Simulation summary

Compound	Theory	Remark	Result
amorphous Sc₀.₆Y₀.₄O₁.₅/GaN interface	dielectric-dependent PBE0	a learned potential made the glass	calculated gate dielectric bandgap 5.809 eV
P63mc AlN(11-20) on Im-3m Nb(100)	r2SCAN+rVV10	an idealized interface; this method failed its lab check	frozen-ion A/C of the interface -1.3 m²/F; EOT increase with ions held fixed -0.4 Å